{"formula": "Al1 In5 La1", "sg": "P4/mmm, No. 123", "xc": "r²SCAN", "electrons per atom (filled shells, La 5d)": 2.4, "band centre from the Fermi level (filled shells, La 5d) [eV]": -2.58, "electrons per atom (filled shells, La 4f)": 0.2, "band centre from the Fermi level (filled shells, La 4f) [eV]": -1.09, "electrons per atom (filled shells, In 5s)": 1.2, "band centre from the Fermi level (filled shells, In 5s) [eV]": -5.16}
{"formula": "Ir4 Ta3 Zn1", "sg": "P4/mmm, No. 123", "xc": "r²SCAN", "electrons per atom (filled shells, Ta 5d)": 3.9, "band centre from the Fermi level (filled shells, Ta 5d) [eV]": -3.09, "electrons per atom (filled shells, Ir 5d)": 8.0, "band centre from the Fermi level (filled shells, Ir 5d) [eV]": -3.27, "electrons per atom (filled shells, Zn 3d)": 10, "band centre from the Fermi level (filled shells, Zn 3d) [eV]": -7.12}
{"formula": "LuNiSi2", "sg": "Cmcm", "xc": "r²SCAN", "electrons per atom (filled shells, Lu 5d)": 2.4, "band centre from the Fermi level (filled shells, Lu 5d) [eV]": -3.34, "electrons per atom (filled shells, Lu 4f)": 14, "band centre from the Fermi level (filled shells, Lu 4f) [eV]": -4.94, "electrons per atom (filled shells, Ni 3d)": 8.9, "band centre from the Fermi level (filled shells, Ni 3d) [eV]": -2.81}
{"formula": "C4H16As2N2O8", "sg": "P2_1/c, No. 14", "xc": "r²SCAN+rVV10", "electrons per atom (filled shells, C 2p)": 2.9, "band centre from the valence band top (filled shells, C 2p) [eV]": -4.50, "electrons per atom (filled shells, H 1s)": 0.5, "band centre from the valence band top (filled shells, H 1s) [eV]": -5.24, "electrons per atom (filled shells, As 4s)": 0.6, "band centre from the valence band top (filled shells, As 4s) [eV]": -8.38}
{"formula": "Au5 Ge2 Sn2", "sg": "C2/m, No. 12", "xc": "r²SCAN", "electrons per atom (filled shells, Ge 4s)": 1.7, "band centre from the Fermi level (filled shells, Ge 4s) [eV]": -8.53, "electrons per atom (filled shells, Ge 4p)": 2.8, "band centre from the Fermi level (filled shells, Ge 4p) [eV]": -3.85}
{"formula": "C12H16Cl4N2O6Pt", "sg": "P-1, No. 2", "xc": "r²SCAN+rVV10", "electrons per atom (filled shells, C 2p)": 2.4, "band centre from the valence band top (filled shells, C 2p) [eV]": -5.86, "electrons per atom (filled shells, O 2p)": 4.7, "band centre from the valence band top (filled shells, O 2p) [eV]": -4.83, "electrons per atom (filled shells, Cl 3p)": 5.5, "band centre from the valence band top (filled shells, Cl 3p) [eV]": -2.51}
{"formula": "O7 P4", "sg": "P2_1/c, No. 14", "xc": "r²SCAN+rVV10", "electrons per atom (filled shells, P 3p)": 1.6, "band centre from the valence band top (filled shells, P 3p) [eV]": -4.70, "electrons per atom (filled shells, O 2p)": 5.0, "band centre from the valence band top (filled shells, O 2p) [eV]": -4.62}
{"formula": "Ni2 Sn1 U1", "sg": "Fm-3m, No. 225", "xc": "r²SCAN", "electrons per atom (filled shells, Sn 5s)": 1.2, "band centre from the Fermi level (filled shells, Sn 5s) [eV]": -8.05, "electrons per atom (filled shells, Sn 5p)": 2.7, "band centre from the Fermi level (filled shells, Sn 5p) [eV]": -3.22}